1. a-InGaZnO4 at a low density of 4.75 g/cm³, In atom (bonded to 3 O and 1 H; to 4 O without the defect; 1.77 Å from the defect) at an O vacancy holding one H (charge +1; as H on metal; the missing O was bonded to 1 In, 1 Ga and 1 Zn; nearest metals In at 2.0 Å, Zn at 2.0 Å, Ga at 3.4 Å, In at 3.6 Å and Zn at 4.1 Å): HSE06 on r2SCAN geometries (remark: such values missed their lab check, which had only other elements; a learned potential made the glass) quadrupole coupling C_Q of ¹¹⁵In 392 MHz
2. amorphous In-Ga-Zn oxide (In:Ga:Zn = 5:1:3), In atom (bonded to 5 O at 2.02 to 2.20 Å), defect-free, quenched sample 3: r²SCAN (remark: such values missed their lab check, which had only other elements; a learned potential made the glass) quadrupole coupling C_Q of ¹¹⁵In -173 MHz, field-gradient asymmetry η 0.74
3. In-Ga-Zn oxide (amorphous, 4:1:1 metal atomic ratio), In atom (bonded to 5 O; to 6 O without the defect; 2.85 Å from the defect) at an O vacancy holding one H (charge -1; as H on metal; the missing O was bonded to 3 In and 1 Zn; nearest metals Ga at 1.7 Å, In at 1.7 Å, In at 2.5 Å, In at 2.9 Å and Zn at 3.2 Å): LAK on r2SCAN geometries (remark: such values missed their lab check, which had only other elements; a learned potential made the glass; metals trap two of the electrons, and in HSE06 such forms are almost never as stable as charge +1) quadrupole coupling C_Q of ¹¹⁵In 283 MHz
4. In-Ga-Zn oxide (amorphous, 3:1:1 metal atomic ratio), In atom (bonded to 5 O; to 6 O without the defect; 3.09 Å from the defect) at interstitial H (charge +1; as a hydroxyl; nearest metals In at 2.5 Å, In at 2.8 Å, In at 2.9 Å, In at 3.1 Å and In at 3.1 Å): HSE06 on r2SCAN geometries (remark: such values missed their lab check, which had only other elements; a learned potential made the glass) quadrupole coupling C_Q of ¹¹⁵In 131 MHz
5. amorphous In-Ga oxide (In:Ga = 1:1), In atom (bonded to 6 O; 2.74 Å from the defect) at an O vacancy (charge +2; the missing O was bonded to 3 In and 1 Ga; nearest metals Ga at 2.0 Å, In at 2.3 Å, In at 2.5 Å, In at 2.7 Å and In at 3.3 Å): LAK on r2SCAN geometries (remark: such values missed their lab check, which had only other elements; a learned potential made the glass; the sign means little, as η is near 1) quadrupole coupling C_Q of ¹¹⁵In -157 MHz
6. In2O3 in the amorphous state, In atom (bonded to 4 O at 2.02 to 2.15 Å), quenched structure 2, no defects: HSE06 on r2SCAN geometries (remark: such values missed their lab check, which had only other elements; a learned potential made the glass) quadrupole coupling C_Q of ¹¹⁵In 202 MHz
7. In-Ga-Zn oxide (amorphous, 2:1:1 metal atomic ratio), In atom (bonded to 5 O and 1 H; to 6 O without the defect; 2.04 Å from the defect) at an O vacancy holding one H (charge +1; as H on metal; the missing O was bonded to 1 In, 1 Ga and 1 Zn; nearest metals Zn at 1.7 Å, In at 2.1 Å, Ga at 2.5 Å, Ga at 3.0 Å and Zn at 3.6 Å): LAK on r2SCAN geometries (remark: such values missed their lab check, which had only other elements; a learned potential made the glass; includes a lasting rearrangement of the glass) quadrupole coupling C_Q of ¹¹⁵In -133 MHz
8. In-Ga-Zn oxide (amorphous, 2:1:3 metal atomic ratio), In atom (bonded to 6 O; 3.93 Å from the defect) at an O vacancy holding one H (charge -1; as H on metal; the missing O was bonded to 1 In, 1 Ga and 2 Zn; nearest metals In at 1.9 Å, Ga at 1.9 Å, Zn at 2.4 Å, Zn at 2.4 Å and Zn at 3.4 Å): HSE06 on r2SCAN geometries (remark: such values missed their lab check, which had only other elements; a learned potential made the glass; it may ionize in a larger cell; metals trap two of the electrons, and in HSE06 such forms are almost never as stable as charge +1) quadrupole coupling C_Q of ¹¹⁵In 290 MHz